First-principles data

| Crystal | Case | Functional | Remark | Energy of the heaped or upright form relative to the flat-lying form [eV] |
|---|---|---|---|---|
| Nb_2 on β-Si3N4(10-10) (4.5 NH2 nm⁻² and 4.5 NH nm⁻²) | unreacted on the surface | HSE06+D3(BJ)//r2SCAN+rVV10 | the same calculation in r2SCAN+rVV10 missed its lab check; may include a change of the surface itself; rests on an intact structure that is metastable against reacting with the surface; the flat form isn't level | -0.19 |